Calculated properties

Task: estimate the r²SCAN+rVV10 result for the reaction O-H* + O-AlEt2* → (O)2AlEt* + C2H6 (later ligand exchange; following O-H* + AlEt3 → O-AlEt2* + C2H6; the grafted Al is bonded to one O and one OH of the surface) on hydroxylated α-Al$_{2}$O$_{3}$(0001) with 15.3 bridging OH/nm² (lateral cell area of 1.37 nm²).
Answer: d(H–C) at the TS (bond formed) 1.37 Å, d(Al–O) at the TS (bond formed) 2.20 Å, d(O–H) at the TS (bond cleaved) 1.24 Å, d(Al–C) at the TS (bond cleaved) 2.22 Å and lower bound on the imaginary frequency of the transition state 1047 cm⁻¹

Q: What does r²SCAN+rVV10 give for the reaction C5H4N* + H2O → pyridine + OH* at a full inhibitor layer of pyridine (bound by pyridine → C5H4N* + ½ H2; 4.5 per nm²) on clean (100) surface of TiN (slab cell with a surface area of 1.78 nm²)?
A: The d$_{TS}$(H–C) of the bond formed in the reaction is 1.47 Å, the d$_{TS}$(O–H) of the bond cleaved in the reaction is 1.17 Å, the d$_{TS}$(C–Ti) of the bond cleaved in the reaction is 2.70 Å, the d$_{TS}$(N–Ti) of the bond cleaved in the reaction is 2.21 Å, the lower bound on the imaginary frequency of the transition state is 816 cm⁻¹ and the zero-point correction to the TS energy referenced to the separated reactants is -0.01 eV.

Q: What does r²SCAN+rVV10 give for the reaction C4H11OSi* + H2O → SiMe3(OMe) + OH* at a full inhibitor layer of methoxytrimethylsilane (bound by SiMe3(OMe) → SiC4H11O* + ½ H2; 2.7 per nm²) on clean (110) facet of W (slab cell with a surface area of 1.48 nm²) (remark: some of the layer's molecules broke further as it was packed)?
A: The d$_{TS}$(H–C) of the bond formed in the reaction is 1.41 Å, the d$_{TS}$(O–H) of the bond cleaved in the reaction is 1.20 Å, the shorter of the two scissile carbon–tungsten bond distances at the transition state is 2.39 Å, the carbon–tungsten distance in the transition state for the longer of the two such bonds broken in the reaction is 3.55 Å, the d$_{TS}$(O–W) of the bond cleaved in the reaction is 2.36 Å and the lower bound on the imaginary frequency of the transition state is 1137 cm⁻¹.

Q: What does r²SCAN+rVV10 give for the reaction O-H* + Ru(EtCp)(dmpd) → O-Ru(dmpd)* + EtCpH (first ligand exchange; dmpd = 2,4-dimethylpentadienyl) on α-cristobalite SiO2(101) with 4.9 single silanols per nm² (1.63 nm² cell)?
A: The d(H–C) at the TS (bond formed) is 1.13 Å, the d(Ru–O) at the TS (bond formed) is 3.08 Å, the d(O–H) at the TS (bond cleaved) is 2.00 Å, the length of the shortest of 5 scissile Ru–C bonds in the TS geometry is 2.20 Å, the length of the longest of 5 scissile Ru–C bonds in the TS geometry is 2.38 Å and the lower bound on the imaginary frequency of the transition state is 197 cm⁻¹.